DFT results

crystal, space group, case, functional, remark, result
hydroxylated anatase TiO2 (001) facet with 4.7 singly coordinated OH groups per nm², -, "surface Ti atom (bonded to 5 O, and to N of the adsorbate; 1.6 Å below the adsorbate-free surface's top heavy atom) beside intact adsorbed aniline, surface coverage 0.78 nm⁻²", r²SCAN on r²SCAN+rVV10 geometries, the real surface's full reconstruction is left out, Bader charge of Ti (ground state) 2.31 e
clean (0001) surface of ruthenium, -, "Ti atom (bonded to 4 F, and to Ru of the surface) of intact adsorbed TiF4, surface coverage 0.99 nm⁻²", r²SCAN on r²SCAN+rVV10 geometries, -, "Bader charge of Ti (ground state) 2.06 e; Bader charge of Ti (with the core hole, counting its charge) 1.73 e; adsorbate's gain of Bader electrons with the core hole (which overstates the charge transfer) 1.16"
bare β-Ga2O3 (010) surface, -, "Ti atom (in Cl3Ti; bonded to 3 Cl, and to 2 O of the surface) of the adsorbed product of the step TiCl4 → TiCl3* + Cl*, surface coverage 0.73 nm⁻²", r²SCAN on r²SCAN+rVV10 geometries, "the surface is metastable, as it has a lower form; the product may have lower forms", Bader charge of Ti (ground state) 2.12 e
CoSi2, No. 225, "(111) cleavage through a layer of substitutional Ti on Co sites, fluorite-type, areal density 2.05 nm⁻² of Ti (1 in 4 primitive cells of the plane), charge-neutral, split between layers 1.53 Å apart, Si termination on both halves, Ti incorporated in the uncleaved crystal", r2SCAN, -, Bader charge of Ti 1.16 e; shortest Ti-Si distance 2.498 Å; expansion normal to the sheet 0.12 Å
hydroxylated (111) surface of bixbyite-type In2O3 with a bridging OH coverage of 3.4 nm⁻², -, "Ti atom (in C9H21O3Ti; bonded to 3 O, and to O of the surface) of the adsorbed product of the step O-H* + Ti(OiPr)4 → O-Ti(OiPr)3* + iPrOH, surface coverage 0.56 nm⁻²", r²SCAN on r²SCAN+rVV10 geometries, the product may have lower forms, "Bader charge of Ti (ground state) 2.19 e; Bader charge of Ti (with the core hole, counting its charge) 1.98 e; adsorbate's gain of Bader electrons with the core hole (which overstates the charge transfer) 0.49"
ZrB2, No. 191, "Ti diffusing by the vacancy mechanism, on the Zr sublattice, in a pair with one Zr vacancy", r2SCAN, -, Bader charge of Ti (in the lowest state) 1.53 e; magnetic moment of Ti (in the lowest state) 0 μB; relaxation volume (in the lowest state) -8.3 Å³; shortest Ti-B distance (in the lowest state) 2.50 Å; shortest Ti-Zr distance (in the lowest state) 3.15 Å
WC, No. 187, substitutional Ti impurity at the W site, r2SCAN, -, Bader charge of Ti 1.65 e; magnetic moment of Ti 0 μB; relaxation volume 0.0 Å³; shortest Ti-C distance 2.23 Å; shortest Ti-W distance 2.82 Å
clean (0001) surface of titanium, -, "surface Ti atom (bonded to 9 Ti, and to N of the adsorbate; level with the adsorbate-free surface's top heavy atom; one of 2 alike) beside the adsorbed product of the step NH3 → NH2* + H* (NH3 dissociates at a bond to H), surface coverage 0.84 nm⁻²", r²SCAN on r²SCAN+rVV10 geometries, the product may have lower forms, "Bader charge of Ti (ground state) 0.05 e; Bader charge of Ti (with the core hole, counting its charge) -0.51 e"
clean monoclinic HfO2(001) slab, -, "Ti atom (bonded to 4 Cl, and to O of the surface) of intact adsorbed TiCl4, surface coverage 0.95 nm⁻²", r²SCAN on r²SCAN+rVV10 geometries, "the surface is metastable, as it has a lower form; at best metastable, as a reacted form is lower; less sure, as electrons probably drifted into a level that the hole pulls down", "Bader charge of Ti (with the core hole, counting its charge) 1.79 e; adsorbate's gain of Bader electrons with the core hole (which overstates the charge transfer) 0.55"
Os, P63/mmc, Ti on Os's site, r2SCAN, -, Bader charge of Ti 1.52 e; magnetic moment of Ti 0 μB; relaxation volume 1.2 Å³; shortest Ti-Os distance 2.69 Å
clean C54 TiSi2(001) surface, -, "surface Ti atom (bonded to 8 Si, and to O of the adsorbate; 0.1 Å above the adsorbate-free surface's top heavy atom; one of 2 alike) beside intact adsorbed Si(OEt)4, surface coverage 0.64 nm⁻²", r²SCAN on r²SCAN+rVV10 geometries, "the thin slab distorts; the surface is metastable, as it has a lower form", "Bader charge of Ti (ground state) 1.40 e; Bader charge of Ti (with the core hole, counting its charge) 0.99 e"
excess Ti atom in non-crystalline HfAl2O5, -, "net charge 0, mean of the cells", r2SCAN, a learned potential made the glass; an electronic state is unsure, Bader charge of Ti (at the start of migration) 1.42 e; net spin moment (at the start of migration) 1 μB; distance from Ti to its nearest atom (at the start of migration) 2.00 Å; strain energy of the glass (at the start of migration) 3.91 eV